First-principles data

Cu2BS3 (Cmc21) | r2SCAN | elastic constant (C44): 30.2 GPa | elastic constant (C55): 36.0 GPa | elastic constant (C66): 29.8 GPa
K2Mg2BiSb (P4mm) | r²SCAN+rVV10 | mean electron mass: 0.14 m_e
AgHg(CO3)2 (C2/c) | r2SCAN | electrons per atom (filled shells, O 2p): 4.8 | band centre from the valence band top (filled shells, O 2p): -3.92 eV
SrScCu10 (Pmmm) | r2SCAN | width of hyperbolic range: 0.00 eV | mean interband ε2 from 800 to 2500 nm: 33